Computed values

## GaP, Se_P defect, substitution level 1/16
WC results
remark: doubtful: it includes the strain energy of another functional's geometry
substitution energy: 0.77 eV

## Cd3SSe2 (space group P-3m1), P substituting for S, 1 in 4
DFT-r2SCAN results
substitution energy: 2.21 eV

## ilmenite-type MnSnO₃, Cr_Sn defect, substitution level 1/8
DFT-PBE results
substitution energy: -0.81 eV

## TiN, S_N defect, substitution level 1/16
DFT-PBEsol results
remark: doubtful
substitution energy: 2.95 eV

## Hf₃WSi₈ (space group Amm2), Zr_Hf defect (site 2 of 2), substitution level 1/12
DFT-PBEsol results
remark: doubtful: the cells may differ in a second way, such as a distortion that only some of them made, so their differences needn't come from the stated change
substitution energy: -0.56 eV

## beta-Ti3Au (space group Pm-3n), Ag substituting for Au, 1 in 8
DFT-PBEsol results
substitution energy: 1.49 eV

## BiSbSeTe₂ (space group R3m), Pb_Sb defect, substitution level 1/7
DFT-PBE results
remark: doubtful: it includes the strain energy of another functional's geometry
substitution energy: -0.08 eV

## Sc₄AlInN₆ (space group C2), Si_N defect (site 1 of 3), substitution level 1/24
DFT-PBE results
substitution energy: 6.25 eV

## Ga₂Al₂SbAs₃ (space group C2), Si_Al defect (next to 4 As), substitution level 1/12
DFT-PBEsol results
substitution energy: 1.71 eV

## Mg₅ZnO₆ (space group P2/m), Al_Zn defect, substitution level 1/4
MACE-MPA-0 (machine-learned potential) results
substitution energy: -1.34 eV

## Al₂NP (space group R3̄m), S_P defect, substitution level 1/7
DFT-r2SCAN results
substitution energy: -0.89 eV

## GaAl₆P₇ (space group Cm), Hg_Al defect (site 3 of 6), substitution level 1/18
DFT-r2SCAN results
substitution energy: 2.83 eV

## Mg4ZnO5 (space group R-3m), F substituting for O (site 3 of 3), 1 in 20
DFT-r2SCAN results
remark: doubtful: it includes the strain energy of another functional's geometry
substitution energy: 1.68 eV

## ZrO2 (space group P42/nmc), Sb substituting for Zr, 1 in 8
DFT-PBEsol results
remark: doubtful: it includes the strain energy of another functional's geometry
substitution energy: 7.39 eV

## Hf3NbC4 (space group R-3m), S substituting for C (next to 6 Hf), 1 in 16
AM05 results
remark: doubtful: it includes the strain energy of another functional's geometry
substitution energy: -0.44 eV

## YOCl (space group P4/nmm), S substituting for Cl, under -1.5% of biaxial strain in the (001) plane, 1 in 8
DFT-PBEsol results
substitution energy: 2.87 eV

## HfZrN₂ (space group P1̄), C_N defect (next to 4 Hf and 2 Zr), substitution level 1/16
PET-OMat-S (machine-learned potential) results
substitution energy: 1.36 eV

## NaHF2 (space group I4/mcm), Mg substituting for Na, 1 in 8
DFT-PBE results
remark: doubtful: it includes the strain energy of another functional's geometry
substitution energy: 2.45 eV

## CuS2 (space group Pa-3), Br substituting for S, 1 in 16
DFT (LDA) results
substitution energy: 0.67 eV

## CoNi₃Si₈ (space group Cmmm), Au_Ni defect (site 1 of 2), substitution level 1/6
SevenNet-l3i5 (machine-learned potential) results
substitution energy: 2.53 eV

## NiRu₃Al₄ (space group Im3̄m), Co_Ni defect, substitution level 1/4
PET-OMat-S (machine-learned potential) results
substitution energy: 0.46 eV

## beta-BiI (space group C2/m), Si substituting for Bi (3-fold site), 1 in 12
PBEsol+D3(BJ) results
remark: doubtful: it includes the strain energy of another functional's geometry
substitution energy: 1.30 eV

## α-PtO2 (space group P-3m1), Cl substituting for O, 1 in 18
DFT (LDA) results
remark: doubtful: it includes the strain energy of another functional's geometry
substitution energy: 2.10 eV

## CdMnSe₂ (space group Cm), Cl_Se defect (next to 3 Cd and 1 Mn), substitution level 1/16
DFT-PBEsol results
substitution energy: 0.38 eV

## ScInN₂ (space group P3m1), C_N defect (site 4 of 6), substitution level 1/18
MACE-MPA-0 (machine-learned potential) results
substitution energy: 2.40 eV

## Pd₄GeSi (space group P6̄), Zn_Ge defect (site 3 of 3), substitution level 1/6
PET-OMAD-S (machine-learned potential) results
substitution energy: 0.30 eV

## Zr₂Rh₂BiSb (space group R3m), Se_Bi defect, substitution level 1/4
DFT-PBE results
substitution energy: 0.29 eV

## Ga₂TeSe (space group R3m), Bi_Te defect, ε_biaxial = -1%, strain plane (0001) in the ordered-cell basis, doping level 1/7
PBE+D3(BJ) results
substitution energy: 1.38 eV

## SiGe (space group Pmma), In substituting for Si, 1 in 16
DFT-PBEsol results
remark: doubtful: it includes the strain energy of another functional's geometry
substitution energy: 0.86 eV

## Ta₂NbC₃ (space group P3̄m1), vanadium at the Nb position, substitution level 1/4
DFT-PBE results
substitution energy: 0.54 eV

## TiTaSi₄ (space group C2), Mo_Ti defect, substitution level 1/5
PET-MAD-S 1.6 (machine-learned potential) results
substitution energy: 1.23 eV

## tetragonal SrC₂, La_Sr defect, substitution level 1/8
DFT-PBE results
substitution energy: -0.26 eV